Calculated properties

HSE06 on r2SCAN geometries predicts that an O atom (bonded to 2 Ga and 1 Zn; 2.72 Å from the defect) at interstitial H (charge -1; as H on metal; nearest metals Zn at 1.6 Å, Ga at 1.7 Å, Ga at 3.2 Å, Ga at 3.5 Å and Zn at 3.6 Å) in amorphous In-Ga-Zn-O (In:Ga:Zn = 2:3:1) (remark: such values missed their lab check; a learned potential made the glass; usually not the lowest form at this charge) has a quadrupole coupling C_Q of ¹⁷O of 4.39 MHz.